Calculated properties

* the second transition state in the aqueous cleavage of the Ga-O bond of Ga(OH)2(H2O)-OSn(OH)3 (a cluster model of an oxide of In, Ga, Zn or Sn, such as IGZO or ITO) by HF, 3 further explicit waters, etchant at 1 mol/L, a path on which the metal first binds the new group; at this point: Ga-O breaks: ωB97M-V/SMD//B3LYP-D4 Wiberg bond index of the Ga–O bond to the leaving group 0.08